Calculations on a surface O atom (bonded to Si, and to Sb of the adsorbate; 0.3 Å below the adsorbate-free surface's top heavy atom; one of 2 alike) beside the adsorbed product of the step O-H* + O-Sb(OEt)2* → (O)2Sb(OEt)* + EtOH (earlier: Sb(OEt)3 binds at O-H and loses OEt as EtOH) on amorphous SiO2 surface with OH at an areal density of 4.1 nm⁻² (coverage 0.69 per nm²) with r2SCAN on r2SCAN+rVV10 geometries (remark: one small patch, and a learned potential made the glass; the surface is metastable, as it has a lower form; the product may have lower forms) yield a ground-state Bader charge of O of -1.47 e and a peak-to-peak variation of the initial-state oxygen 1s shift among like atoms of 0.08 eV. With r2SCAN on r2SCAN+rVV10 geometries, we obtain for a C atom (bonded to 2 H and 2 C) of intact adsorbed EtCOOH on bare monoclinic-phase HfO2 (-111) substrate (coverage 0.76 per nm²) (remark: at best metastable, as a reacted form is lower; a bond of the surface opens) a ground-state Bader charge of C of 0.11 e, a q_Bader(C) with the core hole (hole charge included) of -1.05 e and a Bader electrons gained by the adsorbate upon core-hole creation (overestimates the charge transfer) of 0.21.